BaIrZnIn2 (P4/mmm); r2SCAN meta-GGA; In 5s electron count per atom (filled states): 1.4; centre of gravity of the occupied In 5s states with respect to the Fermi energy: -5.84 eV; In 5p electron count per atom (filled states): 2.4; centre of gravity of the occupied In 5p states with respect to the Fermi energy: -2.73 eV
orthorhombic Sr₂Pt₃In₅ (Cmc2₁, #36); r2SCAN meta-GGA; Pt 5d electron count per atom (filled states): 9.2; centre of gravity of the occupied Pt 5d states with respect to the Fermi energy: -3.13 eV; In 5s electron count per atom (filled states): 1.3; centre of gravity of the occupied In 5s states with respect to the Fermi energy: -5.57 eV; In 5p electron count per atom (filled states): 2.1; centre of gravity of the occupied In 5p states with respect to the Fermi energy: -2.94 eV
Cu2SnTe3 (Fdd2); r2SCAN+rVV10; calculated Eg^SOC: 0.00 eV
rhombohedral Nb₆Al₇ (R3̄m, #166); r2SCAN meta-GGA; compression modulus: 157 GPa
Hf3Ni3As4 (I-43d); r2SCAN meta-GGA; electron effective mass: 0.61 m_0
K2Pt(NO2)4Cl2 (P21/c); r2SCAN meta-GGA; K 3p electron count per atom (filled states): 6.0; centre of gravity of the occupied K 3p states with respect to the top of the valence band: -11.60 eV; Pt 5d electron count per atom (filled states): 8.2; centre of gravity of the occupied Pt 5d states with respect to the top of the valence band: -3.50 eV; N 2p electron count per atom (filled states): 2.5; centre of gravity of the occupied N 2p states with respect to the top of the valence band: -7.57 eV
TlSe-type InGaSe₂ (I4/mcm, #140); r2SCAN+rVV10; average Bader charge of In: 0.63 e; average Bader charge of Ga: 1.06 e; average Bader charge of Se: -0.85 e
tetragonal Ti₂Mn₃Al (P4/mmm, #123); r2SCAN meta-GGA; absorptive part of the interband relative permittivity at 0.5 eV: 37; absorptive part of the interband relative permittivity at 0.75 eV: 51; absorptive part of the interband relative permittivity at 1 eV: 35; absorptive part of the interband relative permittivity at 1.25 eV: 22; absorptive part of the interband relative permittivity at 1.5 eV: 17; absorptive part of the interband relative permittivity at 2 eV: 17
tetragonal Ca₂Rh (I4/mmm, #139); r2SCAN+rVV10; ρλ figure of merit along the worst transport axis: 15.0 ×10⁻¹⁶ Ω m²
triclinic Ta₄Nb₂W₅ (P1̄, #2); r2SCAN meta-GGA; L* (CIELAB colour): 79; a* (CIELAB colour): 1; yellowness (b*): 3; chroma (C*ab): 3
tetragonal MnRu₃Si₂ (P4/mmm, #123); r2SCAN meta-GGA; g(EF): 0.43 per eV per atom
trigonal Cs₃KZn₂Cl₈ (P3̄m1, #164); r2SCAN+rVV10; conduction-band density-of-states effective mass: 0.42 m_0; electron effective density of states (Nc) at 300 K: 6.9e+18 per cm³; energy of the next conduction band above the lowest one: 1.10 eV; valence-band hole effective mass: 8.2 m_0; hole density-of-states effective mass: 8.9 m_0; Nv at 300 K: 6.7e+20 per cm³
Cr5MnIr6 (Immm); r2SCAN meta-GGA; DOS(EF) (with SOC): 1.13 per eV per atom; binding energy per atom relative to free atoms (SOC included): 5.20 eV per atom
triclinic ZnV₂Te₂O₁₀ (P1̄, #2); HSE06 hybrid DFT; calculated smallest direct band-gap energy Eg,dir: 3.29 eV; calculated Eg^SOC: 3.08 eV; calculated SOC-corrected minimum direct gap: 3.29 eV
orthorhombic RbCuMgTe₂ (Cmme, #67); r2SCAN+rVV10 shifted to the HSE06 gap; refractive index at 589 nm for light polarized along a: 2.38; refractive index for 589 nm light polarised parallel to the b-axis: 2.42; real part of the refractive index for E ∥ c at 589 nm: 2.42
orthorhombic YSc₂Au (Immm, #71); r2SCAN meta-GGA; volume: 24.1 Å³ per atom